At the DD-RSH-CAM with spin-orbit coupling level, Bi2Si3O9 (P63/m) shows a calculated energy by which the lowest direct gap exceeds the band gap with the DD-RSH-CAM functional of 0.00 eV.
According to HSE06+D3, InSe (R3m) has a volume per atom of 28 Å³ per atom.